Calculations on neutral Hf_Al (site 2 of 2) in orthorhombic Hf₂ZrIrAu₂Al₃ [Amm2] (pure-element reservoirs, 36-atom supercell) with HSE06 (remark: doubtful: it includes the strain energy of another functional's geometry) yield a ΔE_f of 1.3 eV.